First-principles data

- simple cubic Bi (space group Pm-3m): PBE+D3(BJ) elastic constant C44 4.75 GPa